First-principles data

PBEsol run on Ge₂BiSb₃Te₅Se₃ (Cm, monoclinic) (remark: doubtful: the cell and its end members may not have kept one structure) finished: energy of mixing from Ge2BiSb3Te8 and Ge2BiSb3Se8 in the Cm structure = 12.95 meV/atom
PW91 run on Ge₂BiSb₃Te₄Se₄ (Cm, monoclinic) (remark: doubtful: it includes the strain energy of another functional's geometry) finished: energy of mixing from Ge2BiSb3Te8 and Ge2BiSb3Se8 in the Cm structure = 24.98 meV/atom